Computed values

At the RPBE level, the (210) surface plane of MnPd2 (Pnma, no. 62) shows a RPBE molecular adsorption energy of O2 of -0.82 eV.